{"formula": "Ca2Bi2O4IBr", "sg": "Pm, #6", "xc": "r2SCAN50", "theoretical energy band gap [eV]": 6.63}
{"formula": "Hf6Zr2C4N", "sg": "C2/m, #12", "xc": "HSE", "theoretical energy band gap [eV]": 0.00}
{"formula": "LaPdAs", "sg": "P63/mmc", "case": "(11-20) surface, 6.5 Å film", "xc": "HSE", "theoretical energy band gap [eV]": 0.35}
{"formula": "Pt2Cu intermetallic", "sg": "Cmcm, #63", "case": "(001) surface plane, 5.8 Å film", "xc": "HSE", "theoretical energy band gap [eV]": 0.00}
{"formula": "Hf2Co2Zn intermetallic", "case": "thin (010)-oriented layer, about 10 Å thick (on the ordered crystal's own axes), with Fe for the outermost Co", "xc": "r²SCAN", "theoretical energy band gap [eV]": 0.00}
{"formula": "Rh2Co3", "sg": "R-3m", "case": "(11-20) surface, 10.3 Å film", "xc": "optPBE-vdW", "theoretical energy band gap [eV]": 0.00}
{"formula": "HgTeCl", "sg": "P-1, #2", "case": "2D sheet, 1 layer", "xc": "evGW0@r2SCAN", "theoretical energy band gap [eV]": 3.31}
{"formula": "CaZnP (calcium zinc phosphide)", "sg": "C2/m, #12", "case": "(110) surface plane, 3.7 Å film", "xc": "r²SCAN", "theoretical energy band gap [eV]": 0.87}
{"formula": "Cu2ZnBr4", "sg": "I-42m", "xc": "HSEsol", "theoretical energy band gap [eV]": 2.71}
{"formula": "IrRh2Zn intermetallic", "sg": "I-4m2, #119", "case": "(100) surface plane, 3.8 Å film", "xc": "r²SCAN", "theoretical energy band gap [eV]": 0.00}
{"formula": "YWN3 (yttrium tungsten nitride)", "sg": "C2/c, #15", "xc": "r²SCAN", "theoretical energy band gap [eV]": 2.69}
{"formula": "rhenium(VI) oxide", "sg": "P6/mmm, #191", "case": "(10-10) surface plane, 9.3 Å film", "experiment": "bulk ReO3 (Pm-3m): band gap 0 eV (metallic, no gap)", "xc": "HSE12s+SOC", "theoretical energy band gap [eV]": 0.00}
{"formula": "Ca5Pd4Ag", "sg": "P4/mmm", "case": "(101) surface, 3.4 Å film", "xc": "HISS", "theoretical energy band gap [eV]": 0.00}
{"formula": "YZr4N4 (yttrium zirconium nitride)", "sg": "I4/m, #87", "case": "(001) surface plane, 9.1 Å film", "xc": "HSE", "theoretical energy band gap [eV]": 0.00}
{"formula": "RbCrVCl6", "sg": "P312", "case": "(11-20) surface, 6.2 Å film", "xc": "HSE", "theoretical energy band gap [eV]": 2.32}
{"formula": "Zr3S2TeSe3", "sg": "P1, #1", "xc": "HSE06+D3(BJ)", "theoretical energy band gap [eV]": 0.87}
{"formula": "LaTi2Ga4 intermetallic", "case": "thin (100)-oriented layer, about 14 Å thick (on the ordered crystal's own axes), with In for the outermost Ga", "xc": "HISS", "theoretical energy band gap [eV]": 0.00}
{"formula": "platinum(III) bromide", "sg": "C2/c, #15", "xc": "HSE", "theoretical energy band gap [eV]": 1.63}
{"formula": "PdSe6I2", "sg": "P-1, #2", "case": "2D sheet, 3 layers", "xc": "HSE03", "theoretical energy band gap [eV]": 1.59}
{"formula": "RuRh2Pt", "sg": "P4mm", "case": "(110) surface, 5.7 Å film", "xc": "GGA-PBEsol", "theoretical energy band gap [eV]": 0.00}
{"formula": "Mg4YCu2 intermetallic", "sg": "R-3m, #166", "case": "(10-11) surface plane, 4.1 Å film", "xc": "r2SCAN+SOC", "theoretical energy band gap [eV]": 0.00}
{"formula": "ScMnPt2 intermetallic", "sg": "I4/mmm, #139", "case": "(100) surface plane, 6.1 Å film", "xc": "TM", "theoretical energy band gap [eV]": 0.00}
{"formula": "V3W intermetallic", "sg": "Cmcm, #63", "xc": "v2-sregTM", "theoretical energy band gap [eV]": 0.00}
{"formula": "MgPd5Al4 intermetallic", "sg": "P4/mmm, #123", "case": "(110) surface plane, 6.4 Å film", "xc": "HSE", "theoretical energy band gap [eV]": 0.00}